{"formula": "Ca7 O48 Po1 Ta16", "sg": "Cm, No. 8", "xc": "r2SCANh", "E_f [eV/atom]": -3.1}
{"formula": "Cd1 Ge1 In2 N4", "sg": "P-42m, No. 111", "xc": "r2SCAN+rVV10", "E_f [eV/atom]": -0.1}
{"formula": "Pb2 S1 Se1", "sg": "Amm2, No. 38", "xc": "r2SCAN+rVV10", "E_f [eV/atom]": -0.6}
{"formula": "GeRuIrTe3", "sg": "Pca21", "xc": "r2SCAN meta-GGA", "E_f [eV/atom]": -0.3}
{"formula": "Ir4 Ni8 O32 Pd1 Pt3", "sg": "Pmmm, No. 47", "xc": "r2SCAN meta-GGA", "E_f [eV/atom]": -0.8}
{"formula": "AgBiCu23As7S32", "sg": "P-42m", "xc": "r2SCANh", "E_f [eV/atom]": -0.3}
{"formula": "AcO", "sg": "P-3m1", "xc": "r2SCAN+rVV10", "E_f [eV/atom]": -3.0}
{"formula": "NaLa2Th3", "sg": "P-3m1", "xc": "r2SCAN meta-GGA", "E_f [eV/atom]": 0.0}